First-principles data

When an N dangling bond (backed by two Si) with O in place of the N near the interface of nitrided SiO2 on Si(001) (2.0 Å into the amorphous SiO2 from interface 2) is calculated with HISS (remark: one site in one model; shallow levels aren't counted), the most stable charge state over the full Si bandgap is 0.00 e.

We ran transition-state theory on rev-vdW-DF2//r2SCAN+rVV10 on the reaction [CO2]H* + RuO4 → [CO2]ORuO2(OH)* at a full inhibitor layer of HCOOH (bound by HCOOH → CHO2* + ½ H2; 5.6 per nm²) on bare TiN(100) (1.78 nm² cell, gas at 10 Pa) (remark: not checked against measurements; its electronic state is in doubt; with estimated vibrations) and found that its log10 of the reverse rate constant in s⁻¹ at 250 °C is -4.6 and its log10 of the reactive uptake coefficient at 250 °C is -3.7.

When an Ir interstitial defect in wurtzite GaN [No. 186] (net spin 1 μB at charge 0 and 0 μB at charge -1) is calculated with HSE06 + one-dimensional multiphonon theory (remark: other routes probably dominate; such values missed their lab check badly, and real capture can be far faster), the direct non-radiative multiphonon capture cross-section for electrons at 300 K, defect initially in charge state 0 is 8.7e-18 cm², the direct non-radiative multiphonon capture cross-section for electrons at 150 K, defect initially in charge state 0 is 1.3e-17 cm², the direct non-radiative multiphonon capture cross-section for electrons at 450 K, defect initially in charge state 0 is 6.4e-18 cm², the electron capture coefficient C_n at 300 K by direct multiphonon capture, initial charge state 0 is 2.3e-10 cm³/s and the E_a of the electron capture cross section around 300 K, defect initially in charge state 0 is -0.02 eV.

When the Cl-for-O substitution in amorphous In-Ga oxide with 3 In to every 1 Ga (at an O site originally bonded to In at 2.15 Å, In at 2.16 Å, In at 2.17 Å, In at 2.21 Å) is calculated with DD-PBE0 (remark: a learned potential made the glass; not checked against measurements; one site in one model), the (-1/+1) level's depth below the conduction band minimum is -0.49 eV.

When the reaction Si2H6(g) → SiH3* + SiH3* (dissociative adsorption; the two halves go to the two atoms of one dimer) at whichever two nearby dimer atoms give the lowest path (bare Si and bare Si) on clean Ge(001)-2×1, with its top layer of Si (2.56 nm² cell) is calculated with transition-state theory on RPBE//r2SCAN+rVV10 (remark: r2SCAN+rVV10 missed its lab check on barriers; a lower path may exist), the log rate (base 10, s⁻¹ per free site) with the gas at 1 Torr as the initial state, at 300 °C is -4.9, the log rate (base 10, s⁻¹ per free site) with the gas at 1 Torr as the initial state, at 400 °C is -3.9 and the log rate (base 10, s⁻¹ per free site) with the gas at 1 Torr as the initial state, at 500 °C is -3.1.

We ran r2SCAN on (Zn, Ti)-codoped w-GaN with Zn on 4.17% and Ti on 4.17% of cation sites (stress-free, one quasi-random Ga44Zn2Ti2N48 cell) (remark: the same calculation in r2SCAN+rVV10 missed its lab check) and found that its optical dielectric constant normal to the c-axis is 5.54 and its ε_∞ parallel to c is 5.75.

We ran r2SCAN+rVV10 on MeOH adsorbed on fluorinated α-Al2O3(0001), with 15.3 bridging F per nm² (coverage 0.73 per nm², intact) and found that its adsorption-induced deformation energy of the surface is 0.03 eV, its molecular deformation energy on adsorption is 0.00 eV, its adsorbate-surface interaction energy E_int at the adsorbed geometry is -0.28 eV, its non-local dispersion part of the adsorption energy is -0.13 eV, its ΔZPVE upon adsorption is 0.03 eV and its highest harmonic vibrational frequency of the adsorbate is 3816 cm⁻¹.

We ran PBE0-D3(BJ)//ωB97X-D3(BJ) on the gas-phase dissociative ionization e⁻ + Cu(NMe2) → Cu⁺ + NMe2 + 2 e⁻ (remark: not checked against measurements) and found that its thermochemical threshold E_th(0 K) is 9.69 eV.

We ran DD-r2SCAN on substitutional Li on the Ga site in monoclinic Ga2O3 (on the Ga site with 6 O neighbours at a mean 2.00 Å, net spin 1 μB at charge -1 and 0 μB at charge -2, in a metastable form at charge -1) (remark: the host also self-traps holes; such values missed their lab check) and found that its vertical emission energy for radiative hole capture at charge state -2 is 1.00 eV and its vertical optical transition energy for hole ionization at q = -1 is 3.49 eV.

We ran HSE06 on an O vacancy in amorphous In-Ga-Zn oxide (In:Ga:Zn = 3:2:1) (174-atom sample no. 4, Fermi level at the conduction band minimum, against ½O2) (remark: a learned potential made the glass; not checked against measurements; corrected for the glass's own relaxation; a lower path may be missing) and found that its formation energy of the most stable site plus percolation barrier for migration, charge +2 is 3.21 eV.

When a single Mo adatom on Cu(100) with Ti in a quarter of its top layer is calculated with PBEsol (remark: the adatom is metastable, as it's lower once it enters or rearranges the surface; the added element's arrangement is assumed), the energy change on exchange with a surface atom is -0.363 eV.

We ran a collision-limit estimate on ωB97M-V//PBE0-D3(BJ) on the gas-phase reaction SiF4(NH2Me) → SiF4 + MeNH2 (remark: not checked against measurements) and found that its log10 of the upper limit to the high-pressure-limit rate constant (s⁻¹) at 200 °C is 12.3.

When the gas-phase reaction TiCp(NMe2)3 + H2O → Ti(NMe2)3(OH) + CpH is calculated with ωB97M(2)//PBE0-D3(BJ) (remark: not checked against measurements; the barrier from the reactants' complex may be much higher), the ΔH^‡ at 298 K for one step, referenced to isolated reactants is 99.0 kJ/mol.

We ran HSE06 on amorphous indium-antimony oxide with a cation ratio of In:Sb = 5:1 (remark: a learned potential made the glass; not checked against measurements) and found that its In contribution to the CBM is 40 %, its Sb contribution to the CBM is 7 % and its O contribution to the CBM is 53 %.

We ran harmonic transition-state theory on optB88-vdW//rev-vdW-DF2 on the reaction Al(C2H5)* + H* → Al* + C2H6* on Al-terminated γ-TiAl(110) (remark: the same calculation in rev-vdW-DF2 missed its lab check on barriers) and found that its log10 of the forward rate constant in site⁻¹ s⁻¹ at 200 °C and unit coverages is -9.8, its log10 of the forward rate constant in site⁻¹ s⁻¹ at 300 °C and unit coverages is -5.8, its log10 of the forward rate constant in site⁻¹ s⁻¹ at 400 °C and unit coverages is -2.9 and its log10 of the reverse rate constant in s⁻¹ at 300 °C, per site at unit coverages is 1.0.

When the reaction Ni(CH3CH(CH3)NCHCNCH(CH3)CH3)(iPr-dad)* → Ni(iPr-dad)* + CH3CH(CH3)NCHCNCH(CH3)CH3* on Si-terminated NiSi2(111) (iPr-dad: 1,4-diisopropyl-1,4-diazabutadiene) is calculated with rev-vdW-DF2 (remark: this method missed its lab check), the reaction barrier measured from the adsorbed reactant is 0.99 eV.

We ran transition-state theory on rev-vdW-DF2//r2SCAN+rVV10 on tricarbonyl(cycloheptatriene)molybdenum adsorbed on a full inhibitor layer of butanethiol (bound by BuSH → C4H9S* + ½ H2; 5.9 per nm²), less one molecule per cell, on bare (110) face of molybdenum (1.54 nm² cell, gas at 10 Pa) (remark: not checked against measurements; with estimated vibrations) and found that its log10 θ_mol,eq (fractional, non-reactive) at 250 °C is -9.0.

When La2C2Cl [No. 15] (r2SCAN structure, axes b < c < a) is calculated with r2SCAN, the average Fermi velocity is 6.30 ×10⁵ m/s.

We ran r2SCAN on the Σ83 (119)[1-10] symmetric tilt grain boundary in rock-salt TiC (remark: a lower structure may exist) and found that its r_max of interstitial sites (site centre to nearest nucleus) is 2.43 angstrom.

When the reaction SiFN(CH3)2* → SiN(CH3)2* + F* on Si-terminated TaSi2(10-12) is calculated with rev-vdW-DF2 (remark: this method missed its lab check), the reaction barrier measured from the adsorbed reactant is 0.96 eV.

When gaseous Mo(EtCp)(CO)2⁻ (singlet, anion of: dicarbonyl(ethylcyclopentadienyl)molybdenum) is calculated with ωB97X-D3(BJ), the shortest Mo–C bond length (central atom to ligand) is 1.906 angstrom, the longest center-to-ligand Mo–C distance is 2.464 angstrom, the carbon–molybdenum–carbon angle is 88 deg, the smallest C-Mo-EtCp angle is 122 degrees and the largest C-Mo-EtCp angle is 123 degrees.

We ran HSE06 ΔSCF on r2SCAN+rVV10 geometries on an O atom (in C5HF6O2, which has no bond to the surface; bonded to C; accepting an H bond from N; one of 2 alike) of reacted hexafluoroacetylacetone (enol) (split into C5HF6O2 (with no bond to the surface) and H (on N)) on β-Si3N4(0001) with 6.0 NH2 and 6.0 NH per nm² (coverage 0.67 per nm²) (remark: its lab check passed, but had no case like this; other products may be lower) and found that its E_B(O 1s) (adsorbate-free surface E_vac = 0, calibrated to one experimental line) is 535.04 eV.

When H_i at the pure edge dislocation, b = (1/2)⟨110⟩, in Ni [No. 225] (Burgers vector 1/2⟨110⟩, line along ⟨112⟩, glide plane (111), one defect per 8.7 Å of line) is calculated with r2SCAN on RPBE geometries (remark: this method missed its lab check; may be wrong, to judge by measurements), the dislocation binding energy E_b (E_b > 0 means attraction) is 0.16 eV.

We ran r2SCAN on In2O3 (Ia-3) with Mo on 6.25% of the In sites (1.9×10²¹ cm⁻³) (periodic array of neutral dopants, site beside 6 O, at the undoped r2SCAN lattice, site symmetry -3, no spin-orbit coupling) (remark: not checked against measurements; another form is close in energy, and other methods may prefer it; one dopant per cell can't show mixed charge states; dopant states pin the Fermi level, so the carrier count is an estimate) and found that its ratio of free-electron concentration to dopant concentration is 0.11.

When a Se atom (in HSe; bonded to H, and to Hf of the surface; accepting an H bond from O) of reacted H2Se (split into HSe (on Hf) and H (on O)) on hydroxylated (-111) face of monoclinic-phase HfO2 bearing 2.3 terminal and 2.3 bridging OH groups per square nanometer (coverage 0.76 per nm²) is calculated with HSE06 ΔSCF on r2SCAN+rVV10 geometries (remark: its lab check passed, but had no case like this; its calibration, in a metal, may not carry over; other products may be lower), the E_B(Se 3d5/2) (adsorbate-free surface E_vac = 0, calibrated to one experimental line) is 59.02 eV.

We ran B2GP-PLYP-D3(BJ)//ωB97X-D3(BJ) on gaseous Co(CO)4 (name: tetracarbonylcobalt) (remark: not checked against measurements; the double hybrid and the other functionals disagree; spin-contaminated) and found that its EA_vert is 6.02 eV, its AEA is 6.33 eV and its anion VDE is 6.25 eV.

We ran LC-ωPBE-D3(BJ)/SMD//B3LYP-D4 on the bond-cleaving attack of HF, accompanied by AcOH, on the Si–N bond of the Si3N4 cluster model Si(NH2)3-N(SiH3)2 in water (3 further explicit waters, etchant at 1 mol/L, its parts already together, associative path) (remark: this method missed its lab check) and found that its relative Gibbs energy of intermediate 4 (adduct, 25 °C, separated reactants taken as zero) is -64.0 kJ/mol, its free energy of the fifth transition state (hydrogen transfer) with respect to the isolated reactants at 25 °C is -48.8 kJ/mol, its ΔG(INT5, adduct) at 25 °C relative to separated reactants is -59.2 kJ/mol, its ΔG(isolated reactants → TS6) at 25 °C with the Si-N bond breaking in TS6 is -34.6 kJ/mol and its G_rel of the product complex (25 °C, reference: infinitely separated reactants) is -113.8 kJ/mol.

We ran r2SCAN-D4//ωB97X-D3(BJ) on the gas-phase electron-impact dissociative ionization MoH(CO)4 + e⁻ → H⁺ + Mo(CO)4 + 2e⁻ (remark: not checked against measurements) and found that its thermochemical threshold E_th(0 K) is 15.27 eV.

We ran HSE06 on substitutional P on the Ga site in ZB GaAs (net spin 1 μB at charge +1 and 0 μB at charge 0, in a metastable form at charge 0) (remark: the same atoms are lower as another defect) and found that its (0/+1) level relative to the valence band maximum is 0.99 eV and its (0/+1) level's depth below the conduction band minimum is 0.35 eV.

We ran r2SCAN on Ba3Hg10In [No. 71] (r2SCAN structure, axes a < b < c) and found that its Sharvin conductance per unit area through the (001) plane is 0.270 ×10¹⁵ S/m², its Sharvin conductance per unit area through the (100) plane is 0.288 ×10¹⁵ S/m², its Sharvin conductance per unit area through the (010) plane is 0.221 ×10¹⁵ S/m², its Sharvin conductance per unit area through the (110) plane is 0.280 ×10¹⁵ S/m², its Sharvin conductance per unit area through the (101) plane is 0.292 ×10¹⁵ S/m² and its Sharvin conductance per unit area through the (011) plane is 0.241 ×10¹⁵ S/m².

We ran PBEsol + defect scattering theory on substitutional B on the Si site in VSi2 [No. 180] (remark: not checked against measurements; only the initial slope, as a whole at.% may add far less) and found that its isotropic average of the dilute-limit defect resistivity per at.% is 7.71 μΩ cm per at.%.

We ran PBEsol on substitutional Ge on the Si site in zinc-blende SiC (neutral) and found that its Ge-C bond length (4 nearest C atoms) is 1.96 angstrom and its spring constant along the Ge–C axis for each of the 4 nearest C atoms is 10.5 eV/Å².